Calculated properties

## LiSSbSe in #9
PBE results
remark: doubtful: it includes the strain energy of another functional's geometry
energy of mixing ΔE_mix (reference states: LiSbS2 and LiSbSe2, both in space group C2/c): 0.996 meV per atom